Calculated properties

- PtAl2 intermetallic (Fm-3m, cubic), fluorite structure, [111] tension superimposed on a constant hydrostatic tension of 2 GPa, other stress components relaxed, stress and strain relative to the hydrostatic state: r2SCAN meta-GGA true stress σ at a tensile strain of 15% 13.5 GPa
- ZrO2 (P21/c), baddeleyite structure, axes a < b < c, β = 99°, in tension along [001], other stresses relaxed: r2SCAN meta-GGA true stress σ at a tensile strain of 8.1% 15.7 GPa
- lanthanum oxide La2O3 (P-3m1, trigonal), A-type structure, uniaxial tension along [2-1-10], all other stress components relaxed: r2SCAN meta-GGA true stress σ at a tensile strain of 1% 0.86 GPa, true stress σ at a tensile strain of 2.5% 2.16 GPa, true stress σ at a tensile strain of 5% 4.18 GPa
- Sb2Te3 (R-3m, rhombohedral), tetradymite structure, uniaxial tensile stress along [2-1-10]: r2SCAN+rVV10 (remark: past the first instability in r2SCAN+rVV10) true stress σ at a tensile strain of 7.5% 3.53 GPa, true stress σ at a tensile strain of 10% 4.42 GPa, true stress σ at a tensile strain of 12.5% 4.85 GPa, true stress σ at a tensile strain of 13.8% 4.93 GPa, true stress σ at a tensile strain of 15% 5.08 GPa, true stress σ at a tensile strain of 17.5% 5.77 GPa
- SiO2 (P42/mnm, tetragonal), rutile-type structure, uniaxial tension along [110], other stresses relaxed: r2SCAN meta-GGA true stress σ at a tensile strain of 1% 5.63 GPa, true stress σ at a tensile strain of 2.5% 13.0 GPa
- scandium nitride ScN (Fm-3m, cubic), under [111] uniaxial tensile stress: RPBE (remark: past the first instability in r2SCAN) true stress σ at a tensile strain of 10% 35.8 GPa, true stress σ at a tensile strain of 12.5% 43.5 GPa, true stress σ at a tensile strain of 15% 50.5 GPa, true stress σ at a tensile strain of 17.5% 56.7 GPa, true stress σ at a tensile strain of 20% 62.2 GPa, true stress σ at a tensile strain of 22.5% 66.9 GPa
- Ru (Fm-3m), in uniaxial strain normal to (100), lateral lattice held: r2SCAN meta-GGA (remark: run without spin, though a magnetic state lies lower at the highest stress) true stress σ at a tensile strain of 1.2% 5.79 GPa, true stress σ at a tensile strain of 3% 13.6 GPa, true stress σ at a tensile strain of 6% 25.2 GPa
- vanadium nitride VN (Fm-3m, cubic), under [111] uniaxial tensile stress: DFT (PBEsol) (remark: in r2SCAN the structure is unstable, or nearly so, even before it's strained) true stress σ at a tensile strain of 15% 40.4 GPa, true stress σ at a tensile strain of 17.5% 48.3 GPa, true stress σ at a tensile strain of 20% 56.6 GPa, true stress σ at a tensile strain of 22.5% 64.8 GPa, true stress σ at a tensile strain of 25% 72.4 GPa, true stress σ at a tensile strain of 27.5% 79.3 GPa
- ZnO (P63mc), wurtzite structure, under a constant hydrostatic pressure of 8 GPa, in tension along [0001], other stresses relaxed, stress and strain counted from the hydrostatic state: RPBE true stress σ at a tensile strain of 15% 25.8 GPa, true stress σ at a tensile strain of 17.5% 29.3 GPa, true stress σ at a tensile strain of 18.9% 30.0 GPa, true stress σ at a tensile strain of 20% 29.7 GPa, true stress σ at a tensile strain of 20.3% 29.2 GPa, true stress σ at a tensile strain of 20.6% 28.5 GPa
- Rh (Fm-3m), under a constant hydrostatic pressure of 4 GPa, in tension along [111], other stresses relaxed, stress and strain counted from the hydrostatic state: RPBE (remark: past the first instability in r2SCAN) true stress σ at a tensile strain of 25% 37.4 GPa, true stress σ at a tensile strain of 27.5% 36.4 GPa
- Co (P63/mmc), in uniaxial strain normal to (11-20), lateral lattice held: RPBE (remark: past the first instability in PBEsol) true stress σ at a tensile strain of 60% 27.3 GPa, true stress σ at a tensile strain of 63% 27.4 GPa, true stress σ at a tensile strain of 66% 27.4 GPa, true stress σ at a tensile strain of 67.5% 26.9 GPa, true stress σ at a tensile strain of 69% 24.5 GPa
- RhSi (P213), B20 structure, in tension along [111], other stresses relaxed: r2SCAN meta-GGA true stress σ at a tensile strain of 1% 2.62 GPa, true stress σ at a tensile strain of 2.5% 6.23 GPa, true stress σ at a tensile strain of 5% 11.4 GPa, true stress σ at a tensile strain of 7.5% 15.3 GPa, true stress σ at a tensile strain of 10% 18.1 GPa, true stress σ at a tensile strain of 12.5% 19.3 GPa